{"formula": "Nb on W's site beside P on Se's site in free-standing monolayer 2H-WSe2", "xc": "r2SCAN+rVV10", "most stable charge with Fermi level in mid gap [e]": -1}